DFT results

InZr3N5 (space group Cmcm)
functional: r2SCAN
crystal density: 6.67 g/cm³
energy above the convex hull of competing phases: 99 meV atom⁻¹
cohesive energy: 6.15 eV atom⁻¹

GaSiHS (space group Pnma)
functional: HSE06
theoretical lowest direct bandgap: 2.78 eV

Sr2Bi (space group I-42d)
functional: r2SCAN
shear modulus G: 15 GPa
elastic modulus (E): 36 GPa

Eu3GaO (space group I4/mcm)
functional: r2SCAN
formation enthalpy: -1.47 eV atom⁻¹

(11-21)-oriented MoFeP surface (space group P-62m)
functional: RPBE
NH adsorption energy (RPBE): -0.70 eV
NH2 adsorption energy (RPBE): -0.49 eV
DFT-RPBE adsorption energy of NH relative to that of NH2: -0.21 eV

Li2ZnGeS4 (space group Pmn2_1)
functional: r2SCAN
splitting between the lowest and next conduction bands at the conduction band minimum: 0.43 eV
closest approach in energy of the top valence band to the next lower band around the VBM: 0.04 eV
hole effective mass in the lightest direction: 0.45 m_e
effective hole mass mh* along the direction of largest mass: 5.88 m_e
energy separation between the VBM and the opposite-spin valence band edge: 0.00 eV
VB1–VB2 splitting at the VBM: 0.12 eV

HgIn14Ge6S28 (space group P1)
functional: r²SCANh
theoretical band gap: 1.77 eV

SrLaPt6P2 (space group P-4m2)
functional: r2SCAN
theoretical band gap: 0.00 eV

Li2HgSnTe4 (space group I-42m)
functional: r²SCAN+rVV10
shear modulus G: 11 GPa
elastic modulus (E): 29 GPa

Nb7V8AsO32 (space group P1)
functional: r²SCAN+U
remark: the magnetic order is undecided
site magnetic moment (max.): 1.48 Bohr magnetons
μ0M: 0.18 T
energy of the lowest non-ferromagnetic order relative to the ferromagnetic state: -13 meV per magnetic atom

InAlP2 (space group Cm)
functional: a search for surface states (r²SCAN)
remark: may differ on a face or cut of like energy
theoretical Eg(surface, semilocal): 1.78 eV

KCl (space group Cmcm), K vacancy
functional: r²SCAN, against HSE06's band edges
energy of the defect's acceptor level (E_VBM = 0): 1.83 eV
distance of the deepest charge transition level from the closer band edge: 1.83 eV

Bi8In3IrTa4O27S (space group P1)
functional: HSE06
total magnetic moment per atom: 0.00 μ_B/atom

HgHf2S4 (space group P-3m1)
functional: r2SCAN
formation enthalpy: -1.53 eV atom⁻¹

Zr8O3N2 (space group C2/m)
functional: r2SCAN
crystal density: 6.93 g/cm³
energy above the convex hull of competing phases: 56 meV atom⁻¹
cohesive energy: 6.83 eV atom⁻¹
DOS(EF): 0.30 per eV per atom

MgNiZrTi3O10 (space group P2/m)
functional: HSE06
formation enthalpy: -2.99 eV atom⁻¹

Bi3In2O2F11 (space group Pnma)
functional: r²SCAN+rVV10
shear modulus G: 34 GPa
elastic modulus (E): 90 GPa

SiBCP (space group Pmn2_1)
functional: r²SCAN+rVV10
shear modulus G: 181 GPa
elastic modulus (E): 415 GPa

actinium oxide (space group P-3m1)
functional: r2SCAN
K0: 108 GPa

ZrAl2 (space group Fd-3m)
functional: r2SCAN
mean atomic volume: 17.6 Å3/atom

PdSiSe (space group P213)
functional: r²SCAN+rVV10
crystal density: 6.70 g/cm³
cohesive energy: 4.42 eV atom⁻¹

FeNi2Ir2 (space group R-3m), (0001) surface
functional: r2SCAN
work function Φ: 5.62 eV

Fe6Co6Si5Te3 (space group P-6)
functional: r2SCAN
remark: the magnetic order is undecided
total magnetic moment per atom: 0.00 μ_B/atom

BaCu3Al2 (space group Cmcm)
functional: r2SCAN
shear modulus G: 35 GPa
elastic modulus (E): 90 GPa